First-principles data

When SiTe2 (I-42d) (-0.8% uniaxial strain along [001]) is calculated with DFT-LDA (remark: doubtful: it relaxed to a cell whose proportions differ from the given one's by over 8%), the volume is 30.5 Å³/atom. We ran BEEF-vdW on AsCHf₂ (P6₃/mmc) and found that its volume is 16.0 Å³/atom.